DFT results

| Crystal | Symmetry | Method | Remark | Computed energy band gap [eV] |
|---|---|---|---|---|
| double perovskite Ba₂AgIO₆ | - | DFT-PBE | - | 0.05 |
| cubic beryllium dichloride | I4̄3m, cubic | r2SCAN0 | - | 9.22 |
| Na2DyInSe4 | R-3m | DFT-HSE06 | 4f levels left out | 2.15 |
| Rb3AgO | Pm-3m | DFT-HSE06 | - | 1.00 |
| cubic YAgCs₂F₆ | Fm3̄m, cubic | DFT-HSE06 | - | 5.37 |
| tetragonal GaZnMn₂ | P4/mmm, tetragonal | DFT-r2SCAN | - | 0.00 |
| orthorhombic Ti₂ScLiO₆ | Pmc2₁, orthorhombic | QSGW | - | 6.22 |
| triclinic FeCrO₅H | P1̄, triclinic | r2SCAN+U | - | 2.12 |
| trigonal Lu₂Ge₂As₂Se₃ | P3̄m1, trigonal | HSE06 with spin-orbit coupling | - | 0.55 |
| cubic InK₃Br₄ | Pm3̄m, cubic | DFT-HSE06 | - | 2.51 |
| trigonal MnCuLiSe₂ | P3m1, trigonal | DFT-r2SCAN | - | 1.51 |
| tetragonal Sn₃SrTe₄ | P4/mmm, tetragonal | DFT-HSE06 | - | 0.53 |
| hexagonal yttrium(III) fluoride | P6₃/mmc, hexagonal | DFT-HSE06 | - | 9.76 |
| Cs2AlTaO5 | P4/nmm | DFT-r2SCAN | - | 2.05 |
| CsSiCl3 | R3m | r2SCAN+rVV10 | - | 2.70 |
| SO3I2Cl | P-1 | HSE06+D3 | - | 1.34 |
| orthorhombic SnCdCa₂S₄ | Pmmm, orthorhombic | DFT-HSE06 | - | 0.50 |
| calcium magnesium orthosilicate olivine | - | an optimally tuned hybrid | - | 8.36 |
| rhombohedral Mn₃Ni₆Se₄S₄ | R3m, rhombohedral | DFT-PBE | - | 0.00 |
| monoclinic BaZnC₄N₄ | P2/c, monoclinic | DFT-r2SCAN | - | 5.37 |
| hexagonal HgAuCs | P6₃/mmc, hexagonal | DFT-r2SCAN | - | 0.00 |
| KNaO | C2/c | DFT-PBE | - | 1.47 |
| monoclinic Fe₂NiLi₂O₅ | C2/m, monoclinic | r2SCAN+U | - | 1.96 |
| perovskite potassium vanadium trifluoride | - | PBE0 | - | 4.45 |
| hexagonal Hf₂OS | P6₃/mmc, hexagonal | DFT-PBE | - | 0.00 |
| cubic BiBa₃Cl₃ | Pm3̄m, cubic | DFT-HSE06 | - | 1.55 |
| trirutile-type V₂LiF₆ | - | r2SCANh | - | 0.00 |
| rhombohedral ZnZrB₂O₆ | R3̄, rhombohedral | DFT-HSE06 | - | 5.95 |
| orthorhombic BiLuO₃ | Cmc2₁, orthorhombic | r2SCANh | - | 3.34 |
| tetragonal PdCoRb₂Cl₆ | P4/mmm, tetragonal | r2SCAN+U+rVV10 | - | 0.79 |
| tetragonal Li₂CsCl₃ | P4̄m2, tetragonal | DD-r2SCANH with spin-orbit coupling | - | 9.03 |
| monoclinic AlGaBe₂O₅ | C2, monoclinic | DFT-r2SCAN | - | 5.29 |